Simulation summary

formula; space group; case; functional; remark; volume change per C atom (from the pure host) [Å³]
Ge; Fd-3m, cubic; ordered C-for-Ge substitution (1 per 16 Ge sites), F-43m Ge₁₅C simulation cell, zero net charge; r²SCAN; good to about 1 Å³; -23.8